DFT results

Q: What does r²SCAN + SOC give for holes in HfTiS4 in P2/m (remark: The undoped crystal's own electrons and holes change the coefficient by 10 μV/K or more up to 10¹⁹ per cm³ at 600 K and up to 10¹⁹ at 900 K, and the second set's often at heavier doping and lower temperature too. Those values hang on the gap, and on giving electrons and holes the same relaxation time. r2SCAN usually makes a gap too narrow. HSE06 gives these bands a gap of 1.08 eV)?
A: The Seebeck coefficient at 300 K (doping 1e+18 per cm³) is 581 μV/K, the Seebeck coefficient at 300 K (doping 1e+19 per cm³) is 383 μV/K, the Seebeck coefficient at 300 K (doping 1e+20 per cm³) is 187 μV/K and the Seebeck coefficient at 300 K (doping 1e+21 per cm³) is 52 μV/K.